Simulation summary

r²SCAN + SOC gives electrons in CaGaSn (P6₃/mmc) (remark: The undoped crystal's own electrons and holes change the coefficient by 10 μV/K or more up to 10²¹ per cm³ at 300 K, up to 10²¹ at 600 K and up to 10²¹ at 900 K, and the second set's often at heavier doping and lower temperature too. Those values hang on the overlap, and on giving electrons and holes the same relaxation time. r2SCAN can close a real gap. HSE06 gives these bands no gap) a Seebeck coefficient at 300 K (doping 1e+18 per cm³) of -13 μV/K, a Seebeck coefficient at 300 K (doping 1e+19 per cm³) of -13 μV/K, a Seebeck coefficient at 300 K (doping 1e+20 per cm³) of -17 μV/K and a Seebeck coefficient at 300 K (doping 1e+21 per cm³) of -20 μV/K.
r²SCAN + SOC predicts that electrons in Mg₂Nb₂O₇ (C2/m) has a Seebeck coefficient at 300 K (doping 1e+18 per cm³) of -607 μV/K, a Seebeck coefficient at 300 K (doping 1e+19 per cm³) of -409 μV/K, a Seebeck coefficient at 300 K (doping 1e+20 per cm³) of -219 μV/K and a Seebeck coefficient at 300 K (doping 1e+21 per cm³) of -72 μV/K.